Calculated properties

Calculations on a Cr substitutional on Cu in wurtzite-stannite MgCu2SiS4 (sublattice concentration 1/8) with DFT-r2SCAN yield a net spin moment of the cell of 5 μB and a largest spin moment on one atom of 3.875 μB.
With DFT-r2SCAN, we obtain for a Co substitutional on Si in bismuth orthosilicate (Bi4Si3O12) (I-43d) (sublattice concentration 1/6) a net spin moment of the cell of 5 μB and a largest spin moment on one atom of 3.059 μB.
Calculations on a Hf substitutional on La in double perovskite lanthanum zinc titanate (sublattice concentration 1/8) with vdW-DF-cx yield a net spin moment of the cell of 1 μB and a largest spin moment on one atom of 0.618 μB.
With AK13, we obtain for a N substitutional on S in ReSSe (I-4m2) (sublattice concentration 1/8) (remark: doubtful) a net spin moment of the cell of 0.330 μB and a largest spin moment on one atom of 0.055 μB.
Calculations on a Ti substitutional on In (site 3 of 3) in indium aluminum arsenide In5Al2As7 (I-4m2) (sublattice concentration 1/10) with TASK yield a net spin moment of the cell of 1 μB and a largest spin moment on one atom of 0.998 μB.
With DFT-PBEsol, we obtain for a neutral Mn-site vacancy in NaMnSi2O6 (C2/c) (40-site supercell) a net spin moment of the cell of 9 μB and a largest spin moment on one atom of 2.479 μB.
Calculations on a K substitutional on Bi in rhombohedral BFO (sublattice concentration 1/8) with MS0 yield a net spin moment of the cell of 2 μB and a largest spin moment on one atom of 3.977 μB.
Calculations on a neutral S-site vacancy (next to 1 Ni) in a sheet of nickel tantalum sulfide NiTa2S6 (27-site supercell) with DFT-r2SCAN (remark: doubtful) yield a net spin moment of the cell of 1.782 μB.
With r²SCAN+D3(BJ), we obtain for a Sb substitutional on vanadium in α-copper(II) orthovanadate (sublattice concentration 1/4) a net spin moment of the cell of 6 μB and a largest spin moment on one atom of 0.696 μB.
Calculations on a Co substitutional on Ag in sodium silver oxide NaAgO (Cmme) (sublattice concentration 1/8) with DFT (LDA) yield a net spin moment of the cell of 2 μB and a largest spin moment on one atom of 1.760 μB.
With r²SCAN+rVV10, we obtain for a neutral As-site vacancy in BaMnAs2O8 (C2/m) (36-site supercell) (remark: not the ground state; doubtful) a net spin moment of the cell of 8 μB and a largest spin moment on one atom of 2.870 μB.
With DFT-PBEsol, we obtain for a Cl substitutional on As in chalcopyrite zinc germanium arsenide (sublattice concentration 1/16) (remark: doubtful) a net spin moment of the cell of 0.102 μB and a largest spin moment on one atom of 0.013 μB.
With DFT-PBEsol, we obtain for a neutral Ni-on-Se antisite in NiSe2V2O10 (P-1) (30-site supercell) a net spin moment of the cell of 4 μB and a largest spin moment on one atom of 1.440 μB.
Calculations on Te substituting for Ag in chalcopyrite AgGaS2 (I-42d) (10% Te) with DFT-PBEsol yield a net spin moment of the cell of 1 μB and a largest spin moment on one atom of 0.324 μB.
Calculations on Sb substituting for Se (site 2 of 5) in Ga4Al4Te3Se5 (P3m1) (1 in 20) with DFT (LDA) (remark: doubtful: the moment doesn't fit the electron count, so bands are partly filled on this k-mesh) yield a net spin moment of the cell of 0.812 μB and a largest spin moment on one atom of 0.107 μB.
With MS1, we obtain for an In substitutional on Ru in strontium ruthenium oxide SrRu2O6 (P-31m) (16.7% In-doped) (remark: doubtful: the moment doesn't fit the electron count, so bands are partly filled on this k-mesh) a net spin moment of the cell of 1.121 μB and a largest spin moment on one atom of 1.632 μB.
Calculations on a Ge substitutional on Cu in copper metasilicate (CuSiO3) (Pmma) (sublattice concentration 1/6) with r²SCAN+D3(BJ) (remark: not the ground state) yield a net spin moment of the cell of 5 μB and a largest spin moment on one atom of 0.732 μB.
With r²SCAN+rVV10, we obtain for a La substitutional on Ba (site 2 of 4) in barium chromium nitride Ba5CrN5 (C2/m) (sublattice concentration 1/20) a net spin moment of the cell of 1 μB and a largest spin moment on one atom of 0.042 μB.
With DFT-PBEsol, we obtain for a Ti substitutional on Mn in ZrMnIr intermetallic (C2/m) (sublattice concentration 1/12) (remark: doubtful) a net spin moment of the cell of 1.589 μB.
With TASK, we obtain for a neutral Zn-site vacancy (site 1 of 4) in magnesium cadmium zinc oxide Mg3CdZn4O8 (P3m1) (48-site supercell) (remark: doubtful: the moment doesn't fit the electron count, so bands are partly filled on this k-mesh) a net spin moment of the cell of 1.863 μB and a largest spin moment on one atom of 0.338 μB.
With DFT (LDA), we obtain for Bi substituting for S in orthorhombic SiS2 (Ibam) (1 in 32) (remark: doubtful: it relaxed to a cell whose proportions differ from the given one's by over 8%) a net spin moment of the cell of 1 μB and a largest spin moment on one atom of 0.757 μB.
With DFT (LDA), we obtain for a Sb substitutional on Hf (next to 6 S) in a sheet of Hf2TiS5Se (25% Sb-doped) (remark: doubtful) a net spin moment of the cell of 0.329 μB and a largest spin moment on one atom of 0.043 μB.
Calculations on a Sn substitutional on P (4-fold site) in cesium cadmium phosphide CsCd4P3 (P4/mmm) (sublattice concentration 1/12) with DFT-r2SCAN (remark: doubtful) yield a net spin moment of the cell of 0.333 μB and a largest spin moment on one atom of 0.076 μB.
Calculations on the aluminum iron silicide AlFe9Si6 (C2/m) (two solute atoms far from each other) with DFT-HSE06 (remark: doubtful) yield a net spin moment of the cell of 36.09 μB.
Calculations on a Sc substitutional on Cu in chalcopyrite copper gallium disulfide (I-42d) (sublattice concentration 1/10) with N12 (remark: doubtful: the moment doesn't fit the electron count, so bands are partly filled on this k-mesh) yield a net spin moment of the cell of 1.257 μB and a largest spin moment on one atom of 0.586 μB.
With DFT-PBEsol, we obtain for a Nb substitutional on In in 3R-copper indium oxide (sublattice concentration 1/7) (remark: doubtful) a net spin moment of the cell of 0.416 μB and a largest spin moment on one atom of 0.266 μB.
Calculations on a N substitutional on S in Na3VO3S (R3c) (sublattice concentration 1/4) with HLE17 yield a net spin moment of the cell of 0.994 μB and a largest spin moment on one atom of 0.741 μB.
With N12, we obtain for a Si substitutional on Al in sodium magnesium aluminum sulfide NaMg2AlS4 (I-42m) (sublattice concentration 1/8) (remark: doubtful: the moment doesn't fit the electron count, so bands are partly filled on this k-mesh) a net spin moment of the cell of 0.751 μB and a largest spin moment on one atom of 0.169 μB.
Calculations on a Sr substitutional on Cs in cesium chloride CsCl2 (I4/mmm) (sublattice concentration 1/10) with DFT-PBEsol yield a net spin moment of the cell of 1 μB and a largest spin moment on one atom of 0.418 μB.
Calculations on a Bi substitutional on Si in calcium silicon nitride (CaSiN2) (I-42d) (sublattice concentration 1/16) with OFR2 yield a net spin moment of the cell of 0.999 μB and a largest spin moment on one atom of 0.145 μB.
Calculations on a Mn substitutional on Cu in 3R-YCuO2 (sublattice concentration 1/7) with r²SCAN+rVV10 yield a net spin moment of the cell of 4 μB and a largest spin moment on one atom of 3.546 μB.
Calculations on an O substitutional on N (next to 3 Al and 3 Y) in yttrium scandium aluminum nitride Y3Sc2Al2N7 (C2/m) (sublattice concentration 1/21) with DFT-HSE06 (remark: doubtful) yield a net spin moment of the cell of 0.500 μB and a largest spin moment on one atom of 0.030 μB.